Simulation summary

CoCuInBi(110) slab in Pmc2_1, No. 26, 16.1 Å thick layer by BEEF-vdW → electronic density of states near the Fermi level (within about 0.2 eV) 0.696 states/eV per atom, electron spin polarization in an energy window around E_F -28.64 %, largest local magnetic moment (spin contribution) 1.269 Bohr magnetons
Th3N4 in R-3m, No. 166, neutral Th vacancy (6-fold site), 28 atoms per supercell by SOGGA → theoretical E_gap (HOMO-LUMO) 0.000 eV